HgHI (space group P1, No. 1); HSE06+D3(BJ); volume 28.3 Å3/atom
NiPt2Se6 (space group R-3, No. 148); HSE06+D3(BJ); volume 18.4 Å3/atom
AlB4N5 (space group I-4m2, No. 119), under biaxial strain of -2.25% in the (001) plane; TPSS; volume 6.5 Å3/atom
IrPdO4 (space group Cmmm, No. 65); vdW-DF (remark: doubtful); volume 11.6 Å3/atom
Au2GeO3 (space group Cc, No. 9); MACE-MPA-0+D3(BJ) (machine-learned potential); volume 15.4 Å3/atom
AlBN2 (space group P-4m2, No. 115), pressurized to 7.5 GPa; LAK; volume 7.9 Å3/atom
Ba3NbSn2O9 (space group P-3m1, No. 164); DFT (r2SCAN); volume 14.6 Å3/atom
ordered Ge0.75Si0.25 (space group Pmma, No. 51); Tersoff (force field); volume 21.9 Å3/atom
Mg2SnO4 (space group C2/m); r2SCAN+D3(BJ); volume 12.5 Å3/atom
InNiSn (space group F-43m); TM; volume 19.1 Å3/atom
SrInO6I (space group P312, No. 149); hybrid DFT (HSE06); volume 14.8 Å3/atom
RuIr7 (space group Fm-3m, No. 225); PET-OMat-S (machine-learned potential); volume 14.4 Å3/atom